Simulation summary

DFT-r2SCAN gives Sc₂TiPt₃ (Immm, orthorhombic) an E_f of -1.23 eV per atom.

PBEsol, quasi-harmonic to first order predicts that LuPdAs (P6̄2m, hexagonal) has an average linear thermal expansion coefficient from 300 to 1000 K calculated with PBEsol of 13.7 ppm/°C, a mean linear thermal expansivity at 300 K calculated with the PBEsol functional of 13.4 ppm/°C, an average Grüneisen parameter at 300 K (PBEsol) of 2.21 and a PBEsol temperature derivative of pressure at constant volume at 300 K of 4.96 MPa/K.

phonons at Γ and the response to a field (r2SCAN) predicts that tetragonal potassium azide (temperature: 300, bands: hse06, carriers: holes, doping: 19) has a relative permittivity ε_r (static, AMSET input) of 5.2 and an effective polar phonon frequency in energy units of 27 meV.

r2SCAN+rVV10 predicts that SnICl (Pnma, orthorhombic) has a cell volume per atom of 31.6 Å^3/atom.